Calculated properties

OFR2 predicts that Hf2MoIn (P4/mmm) has a volume of 19.5 Å³ per atom. SCAN predicts that Cd3ZnS4 (P-43m) has a volume of 23.5 Å³ per atom.